Computed values

rev-vdW-DF2 gives loss of a C atom from CCCHCHCC* to the Mo(321) surface, leaving CCHCHCC* + C* (remark: this method missed its lab check) an ETS − EIS, with the adsorbed reactant as initial state of 0.91 eV.